DFT results

With r²SCAN, we obtain for MgN2Ti2 (space group P-3m1) (remark: the magnetic order is undecided) a largest atom-resolved magnetic moment of 0.22 μB, a Js of 0.17 T, an abs((N_↑ − N_↓)/(N_↑ + N_↓)) at EF of 17 % and an energy change from FM to the most stable non-FM ordering of 1 meV per magnetic atom. Calculations on Ti3Sb (space group Pm-3n) with r²SCAN yield a largest atom-resolved magnetic moment of 0.59 μB, a Js of 0.42 T, an abs((N_↑ − N_↓)/(N_↑ + N_↓)) at EF of 3 % and an energy change from FM to the most stable non-FM ordering of 15 meV per magnetic atom. Calculations on ScCo2Zn3 (space group Cmmm) with r²SCAN yield a largest atom-resolved magnetic moment of 1.55 μB, a Js of 0.00 T, an abs((N_↑ − N_↓)/(N_↑ + N_↓)) at EF of 0.0 % and an energy change from FM to the most stable non-FM ordering of -18 meV per magnetic atom. With r2SCAN+rVV10, we obtain for FeSi3Th2 (space group P6/mmm) a largest atom-resolved magnetic moment of 1.92 μB, a Js of 0.00 T, an abs((N_↑ − N_↓)/(N_↑ + N_↓)) at EF of 0.0 % and an energy change from FM to the most stable non-FM ordering of -67 meV per magnetic atom. With r2SCAN+rVV10, we obtain for Bi3Li2Rh4 (space group P6_3/mcm) a largest atom-resolved magnetic moment of 0.39 μB, a Js of 0.04 T, an abs((N_↑ − N_↓)/(N_↑ + N_↓)) at EF of 25 % and an energy change from FM to the most stable non-FM ordering of 8.7 meV per magnetic atom. Calculations on IrSn4Ti (space group P4/nbm) with GGA-PBEsol (remark: the magnetic order is undecided) yield a largest atom-resolved magnetic moment of 0.40 μB, a Js of 0.05 T, an abs((N_↑ − N_↓)/(N_↑ + N_↓)) at EF of 22 % and an energy change from FM to the most stable non-FM ordering of 3 meV per magnetic atom. Calculations on Heusler Co2MnTi with r²SCAN yield a largest atom-resolved magnetic moment of 3.35 μB, a Js of 1.17 T, an abs((N_↑ − N_↓)/(N_↑ + N_↓)) at EF of 84 % and an energy change from FM to the most stable non-FM ordering of 122 meV per magnetic atom. With r²SCAN, we obtain for LiMgSiTc (space group P4/nmm) (remark: the magnetic order is undecided) a largest atom-resolved magnetic moment of 0.26 μB, a Js of 0.00 T, an abs((N_↑ − N_↓)/(N_↑ + N_↓)) at EF of 0.0 % and an energy change from FM to the most stable non-FM ordering of -2.3 meV per magnetic atom. With r2SCAN+U, we obtain for CuNiCr2O6 (space group R3) a largest atom-resolved magnetic moment of 2.11 μB and a Js of 0.12 T. With r2SCAN+rVV10, we obtain for Co2Si2Th (space group I4/mmm) a largest atom-resolved magnetic moment of 0.81 μB, a Js of 0.21 T, an abs((N_↑ − N_↓)/(N_↑ + N_↓)) at EF of 13 % and an energy change from FM to the most stable non-FM ordering of 7 meV per magnetic atom. With GGA-PBEsol, we obtain for CoS (space group P4/nmm) (remark: the magnetic order is undecided) a largest atom-resolved magnetic moment of 0.35 μB, a Js of 0.00 T, an abs((N_↑ − N_↓)/(N_↑ + N_↓)) at EF of 0.0 % and an energy change from FM to the most stable non-FM ordering of -1 meV per magnetic atom. With r²SCAN, we obtain for LaOPTc (space group P4/nmm) (remark: the magnetic order is undecided) a largest atom-resolved magnetic moment of 0.20 μB, a Js of 0.00 T, an abs((N_↑ − N_↓)/(N_↑ + N_↓)) at EF of 0.0 % and an energy change from FM to the most stable non-FM ordering of 0.0 meV per magnetic atom.